First-principles data

At the HSE level, Rh on the Al site in Al8SbAs7 (F-43m, #216) (site 16e of an ordered alloy, neighbours 3×As and 1×Sb, ⟨d⟩ = 2.49 Å) shows a distance from the Rh atom to its nearest neighbour, As (charge +1) of 2.39 Å, a displacement of the Rh atom from the lattice site (charge +1) of 0.12 Å, a distance from the Rh atom to its nearest neighbour, As (charge 0) of 2.37 Å, a displacement of the Rh atom from the lattice site (charge 0) of 0.26 Å, a distance from the Rh atom to its nearest neighbour, As (charge -1) of 2.39 Å and a displacement of the Rh atom from the lattice site (charge -1) of 0.27 Å.